DFT results

Within r²SCAN+U+rVV10, CoMn3O8 (cobalt manganese oxide) (R-3m, no. 166) is found to have an electron density of states mass of 1.6 m_e, an effective density of conduction states at 300 K of 5.2e+19 per cm³, a distance to the next conduction band of its spin of 0.62 eV, a distance to the conduction bottom of the other spin of 0.32 eV, a hole mass of 3.8 m_e and a hole density of states mass of 12 m_e.

Li2HgHfF8 (I-4) was studied in DFT-r2SCAN, where its electron density of states mass equals 0.94 m_e, its effective density of conduction states at 300 K equals 2.3e+19 per cm³, its distance to the next conduction band equals 2.76 eV, its hole mass equals 20 m_e, its hole density of states mass equals 31 m_e and its effective density of valence states at 300 K equals 4.2e+21 per cm³.

Within r²SCAN+U, SrMnO3 (C2/m) is found to have an electron density of states mass of 3.1 m_e, an effective density of conduction states at 300 K of 1.4e+20 per cm³, a distance to the next conduction band of its spin of 0.05 eV, a hole mass of 3.5 m_e, a hole density of states mass of 5.2 m_e and an effective density of valence states at 300 K of 2.9e+20 per cm³.

AuGe12Si16P3 (P1, no. 1) was studied in DFT-r2SCAN, where its electron density of states mass equals 0.47 m_e, its effective density of conduction states at 300 K equals 8.1e+18 per cm³, its distance to the next conduction band equals 0.24 eV, its hole mass equals 0.47 m_e, its hole density of states mass equals 0.60 m_e and its effective density of valence states at 300 K equals 1.2e+19 per cm³.

Within DFT-r2SCAN, MgZnPtO4 (magnesium zinc platinum oxide) (Imma, no. 74) is found to have an electron density of states mass of 0.49 m_e, an effective density of conduction states at 300 K of 8.6e+18 per cm³, a distance to the next conduction band of 0.95 eV, a hole mass of 1.8 m_e, a hole density of states mass of 1.8 m_e and an effective density of valence states at 300 K of 6e+19 per cm³.

Na6NiBr6Cl2 (Fm-3m, no. 225) was studied in r²SCAN+U+rVV10, where its electron density of states mass equals 5.0 m_e, its effective density of conduction states at 300 K equals 2.8e+20 per cm³, its distance to the next conduction band of its spin equals 0.01 eV, its hole mass equals 2.8 m_e, its hole density of states mass equals 3.4 m_e and its effective density of valence states at 300 K equals 1.5e+20 per cm³.

NaCd2GaF8 (sodium cadmium gallium fluoride) (Cmmm, no. 65) was studied in DFT-r2SCAN, where its electron density of states mass equals 0.51 m_e, its effective density of conduction states at 300 K equals 9e+18 per cm³, its distance to the next conduction band equals 3.56 eV, its hole mass equals 5.2 m_e, its hole density of states mass equals 15 m_e and its effective density of valence states at 300 K equals 1.4e+21 per cm³.

Ca2BeP2 (calcium beryllium phosphide) (Cmc2_1, no. 36) was studied in DFT-r2SCAN, where its electron density of states mass equals 1.4 m_e, its effective density of conduction states at 300 K equals 4.4e+19 per cm³, its distance to the next conduction band equals 1.17 eV, its hole mass equals 0.39 m_e, its hole density of states mass equals 0.52 m_e and its effective density of valence states at 300 K equals 9.5e+18 per cm³.

Within DFT-r2SCAN, Rb3In3RhO8 (rubidium indium rhodium oxide) (R-3m, no. 166) is found to have an electron density of states mass of 1.1 m_e, an effective density of conduction states at 300 K of 3e+19 per cm³, a distance to the next conduction band of its spin of 2.28 eV, a distance to the conduction bottom of the other spin of 1.97 eV, a hole mass of 5.0 m_e and a hole density of states mass of 4.3 m_e.

Within r²SCAN+rVV10, LaIClF (R3m, no. 160) is found to have an electron density of states mass of 16 m_e, an effective density of conduction states at 300 K of 1.7e+21 per cm³, a distance to the next conduction band of 0.04 eV, a hole mass of 1.5 m_e, a hole density of states mass of 3.5 m_e and an effective density of valence states at 300 K of 1.7e+20 per cm³.

Sr2RhRuO8 (strontium rhodium ruthenium oxide) (P1, no. 1) was studied in DFT-r2SCAN, where its electron density of states mass equals 5.3 m_e, its effective density of conduction states at 300 K equals 3.1e+20 per cm³, its distance to the next conduction band of its spin equals 0.16 eV, its hole mass equals 24 m_e, its hole density of states mass equals 24 m_e and its effective density of valence states at 300 K equals 2.9e+21 per cm³.

MgHg2S3 (magnesium mercury sulfide) (Imm2, no. 44) was studied in r²SCAN+rVV10, where its electron density of states mass equals 0.13 m_e, its effective density of conduction states at 300 K equals 1.2e+18 per cm³, its distance to the next conduction band equals 2.99 eV, its hole mass equals 0.67 m_e, its hole density of states mass equals 1.1 m_e and its effective density of valence states at 300 K equals 3.1e+19 per cm³.

Within r²SCAN+rVV10, Tl3Er2YSe6 (thallium erbium yttrium selenide) (C2/m, no. 12) is found to have an electron density of states mass of 2.5 m_e, an effective density of conduction states at 300 K of 1e+20 per cm³, a distance to the next conduction band of 0.02 eV, a hole mass of 0.28 m_e, a hole density of states mass of 0.31 m_e and an effective density of valence states at 300 K of 4.3e+18 per cm³.

Na3Dy2HoS6 (sodium dysprosium holmium sulfide) (C2/m, no. 12) was studied in DFT-r2SCAN, where its electron density of states mass equals 1.4 m_e, its effective density of conduction states at 300 K equals 4.1e+19 per cm³, its distance to the next conduction band equals 0.42 eV, its hole mass equals 1.0 m_e, its hole density of states mass equals 2.0 m_e and its effective density of valence states at 300 K equals 7e+19 per cm³.

Within r²SCAN+U, BaDyFe2O5 (barium dysprosium iron oxide) (Pmma, no. 51) is found to have an electron density of states mass of 1.3 m_e, an effective density of conduction states at 300 K of 3.6e+19 per cm³, a distance to the next conduction band of its spin of 0.29 eV, a hole mass of 8.7 m_e, a hole density of states mass of 13 m_e and an effective density of valence states at 300 K of 1.2e+21 per cm³.

Rb3La3PaS8 (R-3m) was studied in r²SCAN+rVV10, where its electron density of states mass equals 0.67 m_e, its effective density of conduction states at 300 K equals 1.4e+19 per cm³, its distance to the next conduction band of its spin equals 0.24 eV, its distance to the conduction bottom of the other spin equals 0.08 eV, its hole density of states mass equals 9.0 m_e and its effective density of valence states at 300 K equals 6.8e+20 per cm³.

Li5Ca9(BO3)7F2 (P1, no. 1) was studied in DFT-r2SCAN, where its electron density of states mass equals 0.60 m_e, its effective density of conduction states at 300 K equals 1.2e+19 per cm³, its distance to the next conduction band equals 0.44 eV, its hole mass equals 2.9 m_e, its hole density of states mass equals 3.0 m_e and its effective density of valence states at 300 K equals 1.3e+20 per cm³.

FrRb2F3 (francium rubidium fluoride) (Immm, no. 71) was studied in DFT-r2SCAN, where its electron density of states mass equals 0.42 m_e, its effective density of conduction states at 300 K equals 6.8e+18 per cm³, its distance to the next conduction band equals 1.80 eV, its hole mass equals 1.5 m_e, its hole density of states mass equals 11 m_e and its effective density of valence states at 300 K equals 8.7e+20 per cm³.

LiSm2IrO6 (lithium samarium iridium oxide) (P2_1/c, no. 14) was studied in DFT-r2SCAN, where its electron density of states mass equals 4.1 m_e, its effective density of conduction states at 300 K equals 2.1e+20 per cm³, its distance to the next conduction band of its spin equals 0.00 eV, its hole mass equals 9.7 m_e, its hole density of states mass equals 9.7 m_e and its effective density of valence states at 300 K equals 7.5e+20 per cm³.

SrIn2SnCl6 (strontium indium tin chloride) (R3, no. 146) was studied in r²SCAN+rVV10, where its electron density of states mass equals 2.7 m_e, its effective density of conduction states at 300 K equals 1.1e+20 per cm³, its distance to the next conduction band equals 0.45 eV, its hole mass equals 1.6 m_e, its hole density of states mass equals 1.5 m_e and its effective density of valence states at 300 K equals 4.6e+19 per cm³.

MgV5O12 (P1) was studied in r²SCAN+U, where its electron density of states mass equals 3.6 m_e, its effective density of conduction states at 300 K equals 1.7e+20 per cm³, its distance to the next conduction band of its spin equals 0.09 eV, its distance to the conduction bottom of the other spin equals 0.27 eV, its hole mass equals 6.7 m_e and its hole density of states mass equals 6.1 m_e.

Within DFT-r2SCAN, Bi2ZnPtO6 (bismuth zinc platinum oxide) (P2_1/c, no. 14) is found to have an electron density of states mass of 1.6 m_e, an effective density of conduction states at 300 K of 5.1e+19 per cm³, a distance to the next conduction band of 0.00 eV, a hole mass of 2.3 m_e, a hole density of states mass of 5.6 m_e and an effective density of valence states at 300 K of 3.3e+20 per cm³.

BaCd(CO3)2 (R-3, no. 148) was studied in DFT-r2SCAN, where its electron density of states mass equals 1.7 m_e, its effective density of conduction states at 300 K equals 5.6e+19 per cm³, its distance to the next conduction band equals 1.11 eV, its hole mass equals 4.2 m_e, its hole density of states mass equals 8.0 m_e and its effective density of valence states at 300 K equals 5.7e+20 per cm³.

Within DFT-r2SCAN, CmBN2 (R-3c, no. 167) is found to have an electron density of states mass of 2.1 m_e, an effective density of conduction states at 300 K of 7.7e+19 per cm³, a distance to the next conduction band of its spin of 0.00 eV, a hole mass of 2.7 m_e, a hole density of states mass of 8.9 m_e and an effective density of valence states at 300 K of 6.7e+20 per cm³.

AlNSeBr3 (P2_1/c, no. 14) was studied in r²SCAN+rVV10, where its electron density of states mass equals 11 m_e, its effective density of conduction states at 300 K equals 9.1e+20 per cm³, its distance to the next conduction band equals 0.00 eV, its hole mass equals 5.6 m_e, its hole density of states mass equals 11 m_e and its effective density of valence states at 300 K equals 9.5e+20 per cm³.

InGa3O6 (P-1) was studied in DFT-r2SCAN, where its electron density of states mass equals 0.25 m_e, its effective density of conduction states at 300 K equals 3.1e+18 per cm³, its distance to the next conduction band equals 3.57 eV, its hole mass equals 5.1 m_e, its hole density of states mass equals 15 m_e and its effective density of valence states at 300 K equals 1.4e+21 per cm³.

K4Nb8SiO18(PO4)4 (P-4m2, no. 115) was studied in DFT-r2SCAN, where its electron density of states mass equals 4.6 m_e, its effective density of conduction states at 300 K equals 2.5e+20 per cm³, its distance to the next conduction band equals 0.36 eV, its hole mass equals 8.4 m_e, its hole density of states mass equals 7.2 m_e and its effective density of valence states at 300 K equals 4.9e+20 per cm³.

Rb2CaCd2O4 (C2/m) was studied in DFT-r2SCAN, where its electron density of states mass equals 0.48 m_e, its effective density of conduction states at 300 K equals 8.4e+18 per cm³, its distance to the next conduction band equals 2.29 eV, its hole mass equals 3.2 m_e, its hole density of states mass equals 5.1 m_e and its effective density of valence states at 300 K equals 2.9e+20 per cm³.

RbAgBrF (P-6m2) was studied in r²SCAN+rVV10, where its electron density of states mass equals 0.32 m_e, its effective density of conduction states at 300 K equals 4.5e+18 per cm³, its distance to the next conduction band equals 4.00 eV, its hole mass equals 1.4 m_e, its hole density of states mass equals 2.9 m_e and its effective density of valence states at 300 K equals 1.3e+20 per cm³.

Na3Ag3HgCl8 (sodium silver mercury chloride) (R-3m, no. 166) was studied in DFT-r2SCAN, where its electron density of states mass equals 0.58 m_e, its effective density of conduction states at 300 K equals 1.1e+19 per cm³, its distance to the next conduction band equals 1.37 eV, its hole mass equals 4.0 m_e, its hole density of states mass equals 10 m_e and its effective density of valence states at 300 K equals 8.1e+20 per cm³.

K2Sb4S7 (C2/c, no. 15) was studied in r²SCAN+rVV10, where its electron density of states mass equals 2.0 m_e, its effective density of conduction states at 300 K equals 6.8e+19 per cm³, its distance to the next conduction band equals 0.00 eV, its hole mass equals 2.2 m_e, its hole density of states mass equals 3.4 m_e and its effective density of valence states at 300 K equals 1.6e+20 per cm³.

Within DFT-r2SCAN, Li2AgHgF6 (lithium silver mercury fluoride) (P1, no. 1) is found to have an electron density of states mass of 10 m_e, an effective density of conduction states at 300 K of 8e+20 per cm³, a distance to the next conduction band of its spin of 1.44 eV, a hole mass of 4.7 m_e, a hole density of states mass of 5.3 m_e and an effective density of valence states at 300 K of 3.1e+20 per cm³.